DFT results

PET-MAD-S 1.6+D3(BJ) (machine-learned potential) run on Pb4AsI5 [C2/m] finished: modulus of rigidity (Hill average) = 10.86 GPa, E_Hill = 27.54 GPa, ν (Hill average) = 0.268, longitudinal sound velocity vl (polycrystalline) = 2.276 km s⁻¹, vt (polycrystal) = 1.282 km s⁻¹, Debye temperature ΘD from the average sound velocity = 125.6 K
r²SCAN+rVV10 run on AgScBaS2Se [Cmcm], (110) surface plane, thickness t = 11.5 Å finished: computed smallest direct gap = 1.865 eV
BEEF-vdW run on Ta3Si5C8 [Pm], B incorporated on the Si sublattice (site 3 of 5), substitution level 1/10 finished: density of states within about 0.4 eV of the Fermi energy = 0.338 states/eV per atom
DFT-r2SCAN run on BiSr2F2 [I4/mmm], neutral Sr vacancy, calculated in a cell of 25 atoms finished: density of states within about 0.4 eV of the Fermi energy = 0.172 states/eV per atom